Calculated properties

PBEsol gives tetragonal Mg2Zr2Zn (space group #139) a ρλ figure of merit for basal-plane transport of 11.33 10⁻¹⁶ Ω m², an out-of-plane (c-axis) ρλ product of 47.80 10⁻¹⁶ Ω m², a Poisson's ratio (Hill) of 0.288, a speed of sound (longitudinal, polycrystalline) of 4.889 km/s, a transverse acoustic velocity v_T in polycrystalline form of 2.666 km/s and a Debye characteristic temperature from elastic data of 325.8 K.